First-principles data

single W_Si defect in the first atomic layer of TiSi(210) (Si/Ti termination), lattice constants b < c < a / rev-vdW-DF2 / W height above the topmost atoms of the clean surface: 0.26 Å / off-center displacement of W: 0.26 Å / closest tungsten–titanium contact distance: 2.48 Å / closest tungsten–silicon contact distance: 2.52 Å / QTAIM charge of W: -1.01 e / maximum relaxation distance of any host atom: 0.19 Å